LDA run on Ti6Mo2CuNi3 (I4mm) (remark: doubtful: it includes the strain energy of another functional's geometry) finished: energy of mixing from Ti3MoCu2 and Ti3MoNi2 in the P4/mmm structure = 2.915 meV/atom